First-principles data

We ran GFN1-xTB (tight binding) on Ti4CN3 in No. 221 (pressure: 7.5 GPa) and found that its polycrystalline longitudinal sound velocity is 8.901 km s⁻¹, its S-wave velocity of the polycrystalline material is 4.758 km s⁻¹ and its θ_D from elastic constants is 757.8 K.

We ran SevenNet-l3i5 (machine-learned potential) on ordered Zn2Sn0.5Si0.5O4 in No. 216 and found that its polycrystalline longitudinal sound velocity is 5.999 km s⁻¹, its S-wave velocity of the polycrystalline material is 2.605 km s⁻¹ and its θ_D from elastic constants is 392.6 K.

We ran EAM (force field) on Pt7Cu in No. 225 and found that its polycrystalline longitudinal sound velocity is 4.298 km s⁻¹, its S-wave velocity of the polycrystalline material is 1.898 km s⁻¹ and its θ_D from elastic constants is 261.6 K.

When La2Mn2O7 in No. 227 is calculated with SevenNet-l3i5 (machine-learned potential), the polycrystalline longitudinal sound velocity is 6.676 km s⁻¹, the S-wave velocity of the polycrystalline material is 3.466 km s⁻¹ and the θ_D from elastic constants is 494.2 K.

We ran DFT (PBE) on Co2Au in No. 139 and found that its polycrystalline longitudinal sound velocity is 4.344 km s⁻¹, its S-wave velocity of the polycrystalline material is 2.125 km s⁻¹ and its θ_D from elastic constants is 299.0 K.

When cubic perovskite SrNbO3 is calculated with DFT (PBE), the polycrystalline longitudinal sound velocity is 7.212 km s⁻¹, the S-wave velocity of the polycrystalline material is 3.949 km s⁻¹ and the θ_D from elastic constants is 551.8 K.

When Pd in Fm-3m is calculated with GFN1-xTB (tight binding), the polycrystalline longitudinal sound velocity is 3.863 km s⁻¹, the S-wave velocity of the polycrystalline material is 1.065 km s⁻¹ and the θ_D from elastic constants is 144.0 K. Measurements on it find a longitudinal speed of sound of 4.68 km/s, a transverse speed of sound of 1900 m/s (fcc) and a Debye temperature of 274 K (low-temperature value).

We ran SevenNet-l3i5 (machine-learned potential) on L12 MnZn3 in No. 221 (remark: not the ground state) and found that its polycrystalline longitudinal sound velocity is 4.239 km s⁻¹, its S-wave velocity of the polycrystalline material is 1.828 km s⁻¹ and its θ_D from elastic constants is 255.2 K.

We ran EAM (force field) on Au3Mg in No. 221 and found that its polycrystalline longitudinal sound velocity is 3.392 km s⁻¹, its S-wave velocity of the polycrystalline material is 1.377 km s⁻¹ and its θ_D from elastic constants is 178.4 K.

When B1 ScN is calculated with PET-OMat-S (machine-learned potential), the polycrystalline longitudinal sound velocity is 9.683 km s⁻¹, the S-wave velocity of the polycrystalline material is 5.979 km s⁻¹ and the θ_D from elastic constants is 869.1 K. In the lab, ScN (Fm-3m) shows a Debye temperature of 721 K.

When L12 MgAg3 is calculated with CHGNet 0.3.0 (machine-learned potential), the polycrystalline longitudinal sound velocity is 3.080 km s⁻¹, the S-wave velocity of the polycrystalline material is 1.309 km s⁻¹ and the θ_D from elastic constants is 167.7 K.

We ran SevenNet-0 (machine-learned potential) on Cu3Ni in No. 221 and found that its polycrystalline longitudinal sound velocity is 4.810 km s⁻¹, its S-wave velocity of the polycrystalline material is 2.159 km s⁻¹ and its θ_D from elastic constants is 320.6 K.

We ran GFN1-xTB (tight binding) on wurtzite Si0.5Ge0.5 in No. 186 and found that its polycrystalline longitudinal sound velocity is 5.907 km s⁻¹, its S-wave velocity of the polycrystalline material is 3.235 km s⁻¹ and its θ_D from elastic constants is 376.7 K.

We ran SevenNet-l3i5 (machine-learned potential) on cubic perovskite PbHfO3 (relaxed from Pm-3m) and found that its polycrystalline longitudinal sound velocity is 5.236 km s⁻¹, its S-wave velocity of the polycrystalline material is 2.862 km s⁻¹ and its θ_D from elastic constants is 391.0 K.

We ran MACE-MPA-0+D3(BJ) (machine-learned potential) on ZnTeO4 in F-43m and found that its polycrystalline longitudinal sound velocity is 4.883 km s⁻¹, its S-wave velocity of the polycrystalline material is 1.525 km s⁻¹ and its θ_D from elastic constants is 170.9 K.

We ran PBE+D3 on ordered GaSb0.25As0.75 in No. 215 (in the In4SbAs3 lattice) (remark: doubtful: the k-mesh, or the interpolation on it, may be too coarse) and found that its polycrystalline longitudinal sound velocity is 3.509 km s⁻¹, its S-wave velocity of the polycrystalline material is 2.446 km s⁻¹ and its θ_D from elastic constants is 252.2 K.